First-principles data

r2SCAN+rVV10 run on CsRbSiTeSeS in C2/m finished: quadrupole coupling size (Rb) = 10.7 MHz, highest NQR line (Rb) = 5.95 MHz, field gradient Vzz (Si) = -2.69 ×10²¹ V/m², field gradient's asymmetry (Si) = 0.87, field gradient Vzz (Te) = 53.1 ×10²¹ V/m², field gradient's asymmetry (Te) = 0.10
r²SCAN run on hexagonal TiAuZn in No. 187 finished: quadrupole coupling size (Zn) = 25.6 MHz, highest NQR line (Zn) = 7.67 MHz
r²SCAN run on monoclinic K₃Ba₂RuO₆ in No. 12 finished: quadrupole coupling size (Ru) = 5.14 MHz, highest NQR line (Ru) = 1.37 MHz
r²SCAN run on SrMnGe2 in P21/m finished: quadrupole coupling size (Mn) = 7.98 MHz, highest NQR line (Mn) = 2.22 MHz
r²SCAN run on TaV2C2 in R-3m finished: quadrupole coupling size (V) = 1.71 MHz, highest NQR line (V) = 0.366 MHz, field gradient Vzz (C) = 0.25 ×10²¹ V/m², field gradient's asymmetry (C) = 0.00
r²SCAN run on orthorhombic CsScF₄ in No. 63 finished: quadrupole coupling size (Sc) = 24.5 MHz, highest NQR line (Sc) = 5.25 MHz
r2SCAN+rVV10 run on CsCaTmCl6 in P312 finished: quadrupole coupling size (Ca) = 0.320 MHz, highest NQR line (Ca) = 0.069 MHz, field gradient Vzz (Cl) = 2.98 ×10²¹ V/m², field gradient's asymmetry (Cl) = 0.93, quadrupole coupling size (Cl) = 5.88 MHz, highest NQR line (Cl) = 3.34 MHz
r2SCAN+U run on monoclinic CaBiFeO₅ in No. 14 finished: quadrupole coupling size (Bi) = 225 MHz, highest NQR line (Bi) = 36.2 MHz, field gradient Vzz (Fe) = 5.39 ×10²¹ V/m², field gradient's asymmetry (Fe) = 0.46
r2SCAN+rVV10 run on monoclinic CsCrP₂Se₆S in No. 5 finished: quadrupole coupling size (Cr) = 1.89 MHz, highest NQR line (Cr) = 0.945 MHz, field gradient Vzz (P) = 3.28 ×10²¹ V/m², field gradient's asymmetry (P) = 0.16, field gradient Vzz (S) = -20.2 ×10²¹ V/m², field gradient's asymmetry (S) = 0.67
r2SCAN+rVV10 run on orthorhombic SrGa₂Se₄ (strontium selenogallate) in No. 66 finished: quadrupole coupling size (Ga) = 8.57 MHz, highest NQR line (Ga) = 4.43 MHz
r²SCAN run on tetragonal Sr₂Zn₃GaSn₄ in No. 115 finished: quadrupole coupling size (Ga) = 20.0 MHz, highest NQR line (Ga) = 10.0 MHz
r²SCAN run on rhombohedral Na₃MnCr₃Se₈ in No. 166 finished: quadrupole coupling size (Mn) = 6.89 MHz, highest NQR line (Mn) = 2.07 MHz, field gradient Vzz (Cr) = 0.83 ×10²¹ V/m², field gradient's asymmetry (Cr) = 0.02, quadrupole coupling size (Cr) = 2.99 MHz, highest NQR line (Cr) = 1.50 MHz
r²SCAN run on BiMgF5 in Immm finished: quadrupole coupling size (Mg) = 5.43 MHz, highest NQR line (Mg) = 1.44 MHz
r2SCAN+rVV10 run on tetragonal Ba₂La₄Sb₃N₂ in No. 139 finished: quadrupole coupling size (La) = 127 MHz, highest NQR line (La) = 26.9 MHz, field gradient Vzz (N) = 1.95 ×10²¹ V/m², field gradient's asymmetry (N) = 0.00, quadrupole coupling size (N) = 0.961 MHz, highest NQR line (N) = 0.721 MHz
r2SCAN+U run on monoclinic Na₄NiRuO₆ in No. 5 finished: quadrupole coupling size (Ru) = 38.9 MHz, highest NQR line (Ru) = 10.8 MHz
r²SCAN run on monoclinic Sr₂Pd₆ZnSi in No. 12 finished: quadrupole coupling size (Zn) = 28.0 MHz, highest NQR line (Zn) = 8.29 MHz, field gradient Vzz (Si) = -4.69 ×10²¹ V/m², field gradient's asymmetry (Si) = 0.02
r²SCAN run on tetragonal Ag₉Zn₂Ga in No. 123 finished: quadrupole coupling size (Ga) = 1.50 MHz, highest NQR line (Ga) = 0.750 MHz
r²SCAN run on orthorhombic LaNi₂In in No. 51 finished: quadrupole coupling size (In) = 116 MHz, highest NQR line (In) = 19.4 MHz
r²SCAN run on Hf3In3Al2 in P-62m finished: quadrupole coupling size (In) = 144 MHz, highest NQR line (In) = 23.7 MHz, field gradient Vzz (Al) = 0.60 ×10²¹ V/m², field gradient's asymmetry (Al) = 0.00, quadrupole coupling size (Al) = 2.14 MHz, highest NQR line (Al) = 0.643 MHz
r2SCAN+rVV10 run on hexagonal K₆Na₃GaP₄ in No. 194 finished: quadrupole coupling size (Na) = 1.90 MHz, highest NQR line (Na) = 0.972 MHz, field gradient Vzz (Ga) = 15.0 ×10²¹ V/m², field gradient's asymmetry (Ga) = 0.00, quadrupole coupling size (Ga) = 62.0 MHz, highest NQR line (Ga) = 31.0 MHz
r2SCAN+rVV10 run on rhombohedral C₈H₂Mn₂O₆ in No. 148 finished: quadrupole coupling size (H) = 0.198 MHz, highest NQR line (H) = 0.151 MHz
r²SCAN run on tetragonal Ba₅InGa₂ in No. 140 finished: quadrupole coupling size (Ga) = 27.3 MHz, highest NQR line (Ga) = 13.6 MHz
r2SCAN+rVV10 run on EuAu2Cl8 in I422 finished: quadrupole coupling size (Cl) = 50.8 MHz, highest NQR line (Cl) = 25.6 MHz
r2SCAN+rVV10 run on hexagonal NaLiBrCl in No. 186 finished: quadrupole coupling size (Li) = 0.103 MHz, highest NQR line (Li) = 0.051 MHz, field gradient Vzz (Br) = -4.36 ×10²¹ V/m², field gradient's asymmetry (Br) = 0.00, quadrupole coupling size (Br) = 32.5 MHz, highest NQR line (Br) = 16.3 MHz